Computed values

| compound | space group | system | functional | remark | result |
|---|---|---|---|---|---|
| Te3As4 | R-3m | - | r²SCAN+D3(BJ) | - | lattice constant a 3.986 Å; lattice constant c 38.98 Å; density 6.339 g/cm³; mean distance to the nearest neighbour 2.772 Å; shortest distance from As to its first shell of neighbours 2.604 Å; longest distance from As to its first shell of neighbours 2.966 Å |
| tetragonal Ag2BeHfS4 | I-42m, no. 121 | - | GGA-PBEsol | - | shear modulus (Hill average) 11.07 GPa; Young's modulus (Hill average) 31.62 GPa; elastic constant C11 90.13 GPa; elastic constant C12 73.22 GPa; elastic constant C13 64.20 GPa |
| rhombohedral CrNb3Zr2 | R-3m, no. 166 | - | PET-OMat-S (machine-learned potential) | - | elastic constant C44 38.51 GPa; Poisson's ratio (Hill average) 0.375; longitudinal speed of sound in a polycrystal 5.122 km/s; transverse speed of sound in a polycrystal 2.293 km/s; elastic Debye temperature 288.2 K |
| orthorhombic Bi2Na2O2SSe | Cmm2, no. 35 | P4mm ordered phase | HSE06 | - | theoretical band gap 1.7 eV |
| orthorhombic NbV5 | Cmmm, no. 65 | (001) biaxial strain, ε = -0.5% | HSE06 | - | volume 14 Å³/atom |
| monoclinic Cl6MgSn2 | C2/m, no. 12 | - | revM11 | - | theoretical band gap 8.6 eV |
| hexagonal GaPuSn | P6/mmm, no. 191 | - | r²SCAN | - | net magnetic moment 1.9 μB/atom |
| trigonal S4Sn3Te4V | P3m1, no. 156 | - | LDA | doubtful: it includes the strain energy of another functional's geometry | formation energy -0.3 eV/atom |
| 1T-S2Ta | - | [11-20] axis strained by -2.25%, remaining dimensions unchanged | LDA | - | density of states within about 0.2 eV of the Fermi level 0.452 states/eV per atom; mean Fermi velocity 5.803 10⁵ m/s |
| monoclinic AsOsP | P2/m, no. 10 | - | r²SCAN | - | formation energy -0.4 eV/atom |
| orthorhombic F5I | Cmc21, no. 36 | (001) biaxial strain, ε = +1% | HSE06+D3 | - | theoretical smallest direct gap 6.630 eV; energy relative to the unstrained cell -0.167 meV/atom; mean in-plane stress, positive in tension 0.160 GPa |
| orthorhombic Si3TiZr | Cmmm, no. 65 | - | HSE06 | - | formation energy -0.4 eV/atom |